Computed values

[r2SCAN+rVV10] Si(100)(2×1) with two H atoms per dimer (one on each Si), etch step (*Si)2(*SiH)Si(OH) + H2O2(g) → (*Si)(*SiH)Si(OH)2 + *Si(OH) (H2O2 breaking the Si-Si back bond), A_cell = 1.18 nm²: change in outward dipole moment per cell after the reaction step and removal of any gaseous product, relative to the surface before the step = 0.03 e Å
[r2SCAN+rVV10] α-cristobalite SiO2(101) with 4.9 single silanols per nm², reaction O-WCl5* + H2O → O-WCl4(OH)* + HCl (co-reactant's ligand exchange; following O-H* + WCl6 → O-WCl5* + HCl; the grafted W is bonded to one O of the surface), 1.63 nm² cell: change in outward dipole moment per cell from the pre-reaction to the post-reaction surface (any gaseous product removed) = -0.18 e Å